Calculated properties

We ran r2SCAN+rVV10 on P-3m1 Sc2C(01-11) on F-43m AlP(110) (remark: this method failed a lab check: work of separation) and found that its separation work is 1.88 J m-2.

We ran r2SCAN+rVV10 on PtF₄(010) [Fdd2]/BaS(100) [Fm-3m] and found that its separation work is 2.09 J m-2, its closest atomic contact across the interface is 2.41 angstrom and its interface dipole potential is 5.27 eV.

When Pt(111) [Fm-3m]/ThNi₂(10-10) [P6/mmm], coincidence cell 3 is calculated with r2SCAN+rVV10, the separation work is 4.94 J m-2, the closest atomic contact across the interface is 2.40 angstrom and the work function of Pt minus that of ThNi₂ is 1.55 eV.

We ran r2SCAN+rVV10 on the orthorhombic perovskite-structured SrHfO₃(001)–Au(111) interface (remark: this method failed a lab check: a work of adhesion's change between two substrates) and found that its ideal work of separation (W_sep) is 0.850 J m-2, its work of adhesion Wad (at most 2γ_metal) is 0.853 J m-2 and its θc is 108 °.

When ZnF₂(100) [P4₂/mnm]/In₄Te₃(010) [Pnnm] is calculated with r2SCAN+rVV10, the separation work is 0.376 J m-2, the closest atomic contact across the interface is 2.31 angstrom and the interface dipole potential is 0.975 eV.

When HfO₂(100) [P4₂/nmc]/AlInAs₂(100) [P-4m2] [zincblende (110)] is calculated with r2SCAN+rVV10, the separation work is 1.26 J m-2, the closest atomic contact across the interface is 1.72 angstrom and the interface dipole potential is -2.47 eV.

When AuSn(10-11) [P6₃/mmc]/CaO₂(001) [I4/mmm] is calculated with r2SCAN+rVV10 (remark: this method failed a lab check: work of separation), the separation work is 1.64 J m-2.

When PrB₆(111) [Pm-3m]/Cu(100) [Fm-3m], coincidence cell 3 is calculated with r2SCAN+rVV10, the separation work is 2.31 J m-2, the closest atomic contact across the interface is 2.02 angstrom and the work function of PrB₆ minus that of Cu is -0.545 eV.

We ran r2SCAN+rVV10 on Pnma Bi2S3(100) on F-43m CdTe(110) and found that its separation work is 0.218 J m-2, its closest atomic contact across the interface is 2.71 angstrom and its interface dipole potential is -0.162 eV.

We ran r2SCAN+rVV10 on ZrCoBi(100) [F-43m]/BaCeO₃(010) [Pnma] and found that its separation work is 1.70 J m-2, its closest atomic contact across the interface is 1.90 angstrom and its interface dipole potential is 1.63 eV.

We ran r2SCAN+rVV10 on BaWO₄(001) [I4₁/a]/In₂S₃(001) [I4₁/amd] and found that its separation work is 0.665 J m-2, its closest atomic contact across the interface is 2.29 angstrom and its interface dipole potential is -0.911 eV.

We ran r2SCAN+rVV10 on AlInN₂(100) [Pmc2₁] [wurtzite (11-20)]/NaCl(100) [Fm-3m] and found that its separation work is 1.10 J m-2, its closest atomic contact across the interface is 2.30 angstrom and its interface dipole potential is 2.31 eV.